DFT-HSE06 gives Si_i in cubic diamond (C) (neutral, 2 unpaired electrons) (remark: from a small supercell, whose images affect the defect strongly) a shortest Si–C interatomic distance of 1.67 Å, a Si–C stretching force constant for the nearest C atom of 29.0 eV/Å², a 2nd to 3rd shortest Si–C interatomic distance of 1.71 Å, a k_stretch(Si–C) for the 2nd–3rd closest C atoms to Si of 30.8 eV/Å², a 4th shortest Si–C interatomic distance of 1.71 Å and a spring constant along the line from silicon to the 4th closest carbon atom of 28.9 eV/Å².